Formula & Space group & System & Method & Remark & Result \\
\hline
YbPdCu$_4$ & F$\bar{4}$3m, no. 216 & Y-on-Yb substitution ($\mathrm{Y_{Yb}}$), 1 out of 4 & r²SCAN & doubtful: the average over energy may be far from the value at the Fermi level itself, and can even change the other way & near-Fermi-level density of states (DOS, window half-width ≈ 0.4 eV) 1.759 states/eV per atom \\
U$_2$PtC$_2$ & I4/mmm, no. 139 & - & r²SCAN & - & near-Fermi-level density of states (DOS, window half-width ≈ 0.4 eV) 1.005 states/eV per atom; spin polarization around the Fermi energy 58.68 %; max. atomic spin moment m$_s$ 1.509 Bohr magnetons \\
Sc$_4$Pd$_3$Zn & P4/mmm, no. 123 & neutral Sc monovacancy ($\mathrm{V_{Sc}}$) (next to 8 Pd and 6 Sc), 32-atom host supercell & r²SCAN & - & near-Fermi-level density of states (DOS, window half-width ≈ 0.4 eV) 0.638 states/eV per atom \\
Ta$_2$NbIr & P4$_2$/mmc, no. 131 & neutral antisite Ta on the Ir sublattice ($\mathrm{Ta_{Ir}}$), 32-atom host supercell & r²SCAN & - & near-Fermi-level density of states (DOS, window half-width ≈ 0.4 eV) 0.585 states/eV per atom \\
IrGe$_4$ & P3$_1$21, no. 152 & Au-on-Ge substitution ($\mathrm{Au_{Ge}}$) (site 1 of 3), 1 out of 24 & HSE & - & near-Fermi-level density of states (DOS, window half-width ≈ 0.4 eV) 0.204 states/eV per atom \\
Au$_4$In$_7$Bi & P$\bar{4}$3m, no. 215 & neutral In monovacancy ($\mathrm{V_{In}}$) (site 3 of 3), 24-atom host supercell & AM05 & - & near-Fermi-level density of states (DOS, window half-width ≈ 0.4 eV) 0.357 states/eV per atom \\
Y3O & P6322 & neutral O interstitial, 24-atom cell & GGA-PBEsol & - & near-Fermi-level density of states (DOS, window half-width ≈ 0.4 eV) 1.048 states/eV per atom \\
HfRhP & P31m, no. 157 & neutral antisite Rh on the Hf sublattice ($\mathrm{Rh_{Hf}}$), 27-atom host supercell & HSE & - & near-Fermi-level density of states (DOS, window half-width ≈ 0.4 eV) 0.355 states/eV per atom \\
La$_4$Al$_3$InO$_4$ & I4mm, no. 107 & - & r²SCAN & - & near-Fermi-level density of states (DOS, window half-width ≈ 0.4 eV) 0.408 states/eV per atom; mixing enthalpy with respect to P4/nmm LaInO and P4/nmm LaAlO 1.717 meV per atom \\
famatinite Cu3SbS4 & I-42m & Bi substituting for Sb, 1 in 4 & r2SCAN+SOC & - & near-Fermi-level density of states (DOS, window half-width ≈ 0.4 eV) 0.360 states/eV per atom \\
Pt2Ni3 & R-3m & Au substituting for Pt, 25% Au & r²SCAN & - & near-Fermi-level density of states (DOS, window half-width ≈ 0.4 eV) 0.899 states/eV per atom; spin polarization around the Fermi energy -63.62 %; cell spin magnetic moment 5.686 Bohr magnetons; max. atomic spin moment m$_s$ 0.975 Bohr magnetons \\
Sr$_2$Cu$_3$InSn$_4$ & P$\bar{4}$m2, no. 115 & Zn-on-Cu substitution ($\mathrm{Zn_{Cu}}$) (5-fold site), 1 out of 12 & PBEsol+D3(BJ) & - & near-Fermi-level density of states (DOS, window half-width ≈ 0.4 eV) 0.316 states/eV per atom \\
VWN2 & P3m1 & Ni substituting for V (site 3 of 3), 1 in 12 & r2SCAN+rVV10 & - & near-Fermi-level density of states (DOS, window half-width ≈ 0.4 eV) 0.452 states/eV per atom \\
Ru5Ir & P-62m & neutral Ru vacancy (next to 2 Ir and 10 Ru), 36-atom cell & HSE & - & near-Fermi-level density of states (DOS, window half-width ≈ 0.4 eV) 0.679 states/eV per atom \\
Ta$_6$NbN$_7$ & Pm, no. 6 & Ti-on-Ta substitution ($\mathrm{Ti_{Ta}}$) (site 2 of 3), 1 out of 12 & HSE & - & near-Fermi-level density of states (DOS, window half-width ≈ 0.4 eV) 0.208 states/eV per atom \\
Zr$_3$S$_4$Te$_2$ & P3m1, no. 156 & neutral Zr monovacancy ($\mathrm{V_{Zr}}$) (site 2 of 3), 36-atom host supercell & r²SCAN & doubtful: the cell, or its vacuum, may be too small for this result & near-Fermi-level density of states (DOS, window half-width ≈ 0.4 eV) 0.196 states/eV per atom \\
SrCuTeO6 & P312 & neutral O vacancy, 27-atom cell & HSE & - & near-Fermi-level density of states (DOS, window half-width ≈ 0.4 eV) 0.003 states/eV per atom; cell spin magnetic moment 3 Bohr magnetons; max. atomic spin moment m$_s$ 1.093 Bohr magnetons \\
SnGe$_4$Si & P1, no. 1 & neutral antisite Ge on the Si sublattice ($\mathrm{Ge_{Si}}$) (next to 2 Ge and 2 Sn), 24-atom host supercell & HSE & - & near-Fermi-level density of states (DOS, window half-width ≈ 0.4 eV) 0.016 states/eV per atom \\
Sc$_4$IrCo$_2$ & R$\bar{3}$m, no. 166 & - & vdW-DF2 & - & near-Fermi-level density of states (DOS, window half-width ≈ 0.4 eV) 0.655 states/eV per atom \\
InGa$_4$P$_2$Sb$_3$ & Cm, no. 8 & - & HISS & doubtful: the average over energy may be far from the value at the Fermi level itself, and can even change the other way & near-Fermi-level density of states (DOS, window half-width ≈ 0.4 eV) 0.005 states/eV per atom \\
Ge$_5$Si$_4$C & Cm, no. 8 & neutral native Si interstitial ($\mathrm{Si_{i}}$), 30-atom host supercell & BEEF-vdW & - & near-Fermi-level density of states (DOS, window half-width ≈ 0.4 eV) 0.125 states/eV per atom \\
Nb2Co3Sn & P63/mmc & - & GGA-PBEsol & - & near-Fermi-level density of states (DOS, window half-width ≈ 0.4 eV) 1.343 states/eV per atom; G$_H$ 80.45 GPa; Young's modulus (Voigt–Reuss–Hill average) 215.1 GPa; stiffness matrix element C11 341.0 GPa; stiffness matrix element C12 146.5 GPa; stiffness matrix element C13 160.5 GPa \\
CaRhFeAsP & C2 & - & DFT-LDA & - & near-Fermi-level density of states (DOS, window half-width ≈ 0.4 eV) 0.621 states/eV per atom \\
Zr$_6$RhAs$_2$ & P31m, no. 157 & - & HSEsol & - & near-Fermi-level density of states (DOS, window half-width ≈ 0.4 eV) 0.598 states/eV per atom \\
YIr$_4$Ga$_6$ & I$\bar{4}$2m, no. 121 & - & HISS & - & near-Fermi-level density of states (DOS, window half-width ≈ 0.4 eV) 0.436 states/eV per atom \\
PtAu$_5$Ag$_4$ & P4/mmm, no. 123 & - & GGA-PBEsol & doubtful & near-Fermi-level density of states (DOS, window half-width ≈ 0.4 eV) 0.366 states/eV per atom \\
RuRh$_5$Pd$_2$ & I4/mmm, no. 139 & - & EV93 & - & near-Fermi-level density of states (DOS, window half-width ≈ 0.4 eV) 1.337 states/eV per atom \\
PtCu$_3$Zn$_4$ & Pmma, no. 51 & neutral Zn monovacancy ($\mathrm{V_{Zn}}$) (site 1 of 2), 32-atom host supercell & HISS & - & near-Fermi-level density of states (DOS, window half-width ≈ 0.4 eV) 0.230 states/eV per atom \\
Pt4CuSe8 & R-3m & S substituting for Se (3-fold site), 1 in 16 & GFN1-xTB (tight binding) & - & near-Fermi-level density of states (DOS, window half-width ≈ 0.4 eV) 0.364 states/eV per atom \\
Cu$_2$HgGeSe$_2$Te$_2$ & Fmm2, no. 42 & - & r²SCAN & - & near-Fermi-level density of states (DOS, window half-width ≈ 0.4 eV) 0.147 states/eV per atom \\
Sr2Zn4GaSn3 & P-4m2 & - & GGA-PBEsol & - & near-Fermi-level density of states (DOS, window half-width ≈ 0.4 eV) 0.276 states/eV per atom \\
IrInO$_4$ & P2$_1$/c, no. 14 & neutral antisite In on the Ir sublattice ($\mathrm{In_{Ir}}$), 24-atom host supercell & MS0 & - & near-Fermi-level density of states (DOS, window half-width ≈ 0.4 eV) 0.492 states/eV per atom \\